Calculated properties

orthorhombic PtCuS₂ [Pmna] by MS-PBEl -> density of states within about 0.2 eV of the Fermi level 0.307 states/eV per atom
orthorhombic LaNi₃Cu₂ [Cmmm] by SG4 -> density of states within about 0.2 eV of the Fermi level 0.594 states/eV per atom
tetragonal CaCu₂AlS₄ [I4̄2m] by v2-sregTM (remark: doubtful: the average over energy may be far from the value at the Fermi level itself, and can even change the other way) -> density of states within about 0.2 eV of the Fermi level 0.398 states/eV per atom
tetragonal Cs₂HgF₅ [P4/mmm] by r2SCAN meta-GGA -> density of states within about 0.2 eV of the Fermi level 0.766 states/eV per atom
tetragonal Au₃Si [I4/mcm] by HSE06 hybrid DFT -> density of states within about 0.2 eV of the Fermi level 0.355 states/eV per atom
orthorhombic Mn₂RhB₂ [Cmmm], +3% shear strain between [010] and [001] by PBEsol+SOC -> density of states within about 0.2 eV of the Fermi level 0.679 states/eV per atom, largest spin moment on one atom 2.538 μB, largest orbital moment on one atom, in size 0.032 μB
tetragonal HfFeGa₅ [P4/mmm] by r²SCAN+rVV10 -> density of states within about 0.2 eV of the Fermi level 0.340 states/eV per atom
TiPt2S2Se4 [P3m1], -0.5% biaxial strain in the (0001) plane by r²SCAN+D3(BJ) -> density of states within about 0.2 eV of the Fermi level 0.195 states/eV per atom, energy relative to the unstrained cell 0.535 meV/atom, mean in-plane stress, positive in tension -0.846 GPa
In3SbP2As2 [Amm2], on the lattice of In3GaP2As2 by mTASK -> density of states within about 0.2 eV of the Fermi level 0.186 states/eV per atom
ZrMo2SiC4 [P3m1], -0.5% biaxial strain in the (10-10) plane by HSE06 hybrid DFT -> density of states within about 0.2 eV of the Fermi level 0.244 states/eV per atom, energy relative to the unstrained cell 0.515 meV/atom, mean in-plane stress, positive in tension -1.337 GPa
Rh3CoGa2 [P2/m] by optPBE-vdW -> density of states within about 0.2 eV of the Fermi level 0.943 states/eV per atom, spin polarisation near the Fermi level -69.62 %, largest spin moment on one atom 1.907 μB
B33 NiTi [Cmcm] by TM -> density of states within about 0.2 eV of the Fermi level 0.647 states/eV per atom, mean Fermi velocity 2.202 10⁵ m/s
Ga3AlNAs3 [Amm2] by HSE06 hybrid DFT -> density of states within about 0.2 eV of the Fermi level 0.051 states/eV per atom
tetragonal Ti₄AuZn [P4/mmm] by r2SCAN meta-GGA -> density of states within about 0.2 eV of the Fermi level 0.614 states/eV per atom, Drude plasma energy (mean over directions) 3.204 eV, Drude plasma energy (in the basal plane) 3.358 eV, Drude plasma energy (along c) 2.871 eV, resistivity times mean free path, ρλ (mean over directions) 16.19 10⁻¹⁶ Ω m², resistivity times mean free path, ρλ (in the basal plane) 14.96 10⁻¹⁶ Ω m²
rutile VO2 [P42/mnm] by LDA (VWN) -> density of states within about 0.2 eV of the Fermi level 0.623 states/eV per atom, spin polarisation near the Fermi level 59.50 %, largest spin moment on one atom 0.822 μB
orthorhombic Au₄AgSn₃ [Pmm2] by TM -> density of states within about 0.2 eV of the Fermi level 0.395 states/eV per atom
cubic NbRh₃ [Pm3̄m] by MS2 -> density of states within about 0.2 eV of the Fermi level 0.465 states/eV per atom, mean Fermi velocity 5.747 10⁵ m/s
ε1-Cu3Ge [Pmmn], -1.5% uniaxial strain along [001], other dimensions held by r²SCAN+D3(BJ)-ATM -> density of states within about 0.2 eV of the Fermi level 0.254 states/eV per atom, energy relative to the unstrained cell 1.738 meV/atom, uniaxial stress, positive in tension -3.234 GPa
rhombohedral Fe₂O₃ [R3̄c] by r2SCAN meta-GGA (remark: doubtful: the run may have ended in a false, metastable or unconverged electronic or spin state) -> density of states within about 0.2 eV of the Fermi level 0.184 states/eV per atom, spin polarisation near the Fermi level -100 %, largest spin moment on one atom 0.919 μB [experiment: ordered moment = 5 μB (α, corundum, for Fe)]
tetragonal Ta₂AuAl [P4/mmm] by WC -> density of states within about 0.2 eV of the Fermi level 0.529 states/eV per atom, mean Fermi velocity 4.133 10⁵ m/s
monoclinic Pd₃PtSn₄ [Pm] by HSE06 hybrid DFT -> density of states within about 0.2 eV of the Fermi level 0.222 states/eV per atom
hexagonal BaPtCu [P6̄m2] by BLYP -> density of states within about 0.2 eV of the Fermi level 0.366 states/eV per atom, mean Fermi velocity 6.496 10⁵ m/s
cubic ZrPtNi₄ [F4̄3m] by HSE03 -> density of states within about 0.2 eV of the Fermi level 0.630 states/eV per atom, shear modulus (Hill average) 96.88 GPa, Young's modulus (Hill average) 252.5 GPa, elastic constant C11 337.8 GPa, elastic constant C12 151.7 GPa, elastic constant C44 99.55 GPa
Zr2CTe [P63/mmc] by r2SCAN meta-GGA -> density of states within about 0.2 eV of the Fermi level 0.238 states/eV per atom
tetragonal ZrNiCuSi₂ [I4̄m2], -1.2% uniaxial strain along [100] by SOGGA -> density of states within about 0.2 eV of the Fermi level 0.281 states/eV per atom, energy relative to the unstrained cell 1.242 meV/atom, uniaxial stress, positive in tension -2.294 GPa
tetragonal SiGe₄C [I4̄m2], at 3 GPa by DFT (PBEsol) -> density of states within about 0.2 eV of the Fermi level 0.083 states/eV per atom
tetragonal Ti₃Te₂ [I4/mmm], on the lattice of Hf3Te2 by rev-vdW-DF2 -> density of states within about 0.2 eV of the Fermi level 0.998 states/eV per atom
cubic Zr₃InB [Pm3̄m] by r2SCAN meta-GGA -> density of states within about 0.2 eV of the Fermi level 0.537 states/eV per atom, Drude plasma energy (mean over directions) 3.404 eV, resistivity times mean free path, ρλ (mean over directions) 17.42 10⁻¹⁶ Ω m²
cubic ZrGe [Fm3̄m] by DFT-LDA -> density of states within about 0.2 eV of the Fermi level 0.246 states/eV per atom, mean Fermi velocity 4.759 10⁵ m/s
CoPt5 [P4/mmm] by PBEsol+SOC -> density of states within about 0.2 eV of the Fermi level 1.371 states/eV per atom, largest spin moment on one atom 1.933 μB, largest orbital moment on one atom, in size 0.066 μB
rhombohedral SnIn₂S₂Te₂ [R3m] by optB88-vdW -> density of states within about 0.2 eV of the Fermi level 0.308 states/eV per atom
SrZnSi [P63/mmc] by DFT (PBEsol) -> density of states within about 0.2 eV of the Fermi level 0.246 states/eV per atom, Drude plasma energy (mean over directions) 2.152 eV, Drude plasma energy (in the basal plane) 2.503 eV, Drude plasma energy (along c) 1.165 eV, resistivity times mean free path, ρλ (mean over directions) 50.03 10⁻¹⁶ Ω m², resistivity times mean free path, ρλ (in the basal plane) 38.91 10⁻¹⁶ Ω m²